gaseous W(CO)5(PMe3), name: pentacarbonyl(trimethylphosphine)tungsten
functional: ωB97X-D3(BJ)
shortest W-C distance (center to ligand): 2.031 Å
longest W-C distance (center to ligand): 2.052 Å
W-P distance: 2.471 Å
smallest C-W-C angle: 90 degrees
largest C-W-C angle: 178 degrees
smallest C-W-P angle: 86 degrees

gaseous W(C2Me2)(CO)5⁻, doublet, in loosely held pieces, anion of: (2-butyne)pentacarbonyltungsten
functional: ωB97X-D3(BJ)
shortest W-C distance: 1.948 Å